Measurements on CoPt (P4/mmm) find a formation enthalpy of -26.8 kJ/mol, or -0.139 eV/atom (ordered). With RPBE, we obtain for CoPt in Pm-3m a formation energy of 0.1 eV per atom.

Calculations on AuSiAs in F-43m, No. 216 with DFT (PBEsol) yield a volume of 20 Å³ per atom.

With PBE+D3(BJ), we obtain for Sb6SeTe8 in Cm a shortest distance from Se to its first shell of neighbours of 2.798 Å and a longest distance from Se to its first shell of neighbours of 2.847 Å.

With DFT (PBEsol), we obtain for Zr3GeO8 in C2/m, No. 12 (constrained to the Sn3GeO8 lattice) a hole mass (harmonic mean over directions) of 2.116 m_e.

Calculations on TiVO4 in P21/c (+1.5% biaxial strain in the (001) plane, other dimensions held) with MACE-MPA-0 (machine-learned potential) yield an energy relative to the unstrained cell of 6.285 meV/atom and a mean in-plane stress, positive in tension of 5.990 GPa.

Calculations on a freestanding sheet of NbS2 (+1.5% in-plane biaxial strain) with PET-OMAD-S (machine-learned potential) yield an energy relative to the unstrained cell of 4.217 meV/atom and a mean in-plane stress, positive in tension of 1.377 N/m.

Calculations on LaGe2 in P-3m1, No. 164 with DFT (PBEsol) yield a volume of 23 Å³ per atom.

With DFT (PBE), we obtain for SrCa2F6 in I4/mmm (+1% biaxial strain in the (001) plane) a volume of 15 Å³ per atom.

Calculations on Mg2PbSn2S5 in I4/mmm, No. 139 with DFT (PBE) (remark: without LO-TO splitting) yield a highest zone-center phonon frequency of 327 cm⁻¹.

Calculations on Ta3Al2C3Si2 in R3m with DFT (PBEsol) yield a formation energy of -0.3 eV per atom.

With optB86b-vdW, we obtain for Cd2OS in P3m1, No. 156 (under biaxial strain of +1.2% in the (0001) plane) an energy relative to the unstrained cell of 1.629 meV/atom and a mean in-plane stress, positive in tension of 1.105 GPa.

With DFT (PBEsol), we obtain for NbMoCo4 in F-43m, No. 216 (under biaxial strain of -3.6% in the (001) plane) a density of 10.25 g/cm³, a mean distance to the nearest neighbour of 2.373 Å, a shortest distance from Nb to its first shell of neighbours of 2.652 Å, a longest distance from Nb to its first shell of neighbours of 2.820 Å and a strain normal to the (001) plane of 3.859 %.